Q: What does r²SCAN+rVV10 give for polar orthorhombic (Pca21) ZrO2 with Y on 3.12% of the cation sites and H on 1.56% of the anion sites (stress-free, one quasi-random Zr31YO63H cell, single domain, axis 1 the long one and 3 along the polarization as counted from fluorite)?
A: The clamped-ion piezoelectric constant e33 is 0.64 C/m², the internal-strain part of the piezoelectric constant e33 is -2.25 C/m² and the clamped-ion elastic constant C33 is 417 GPa.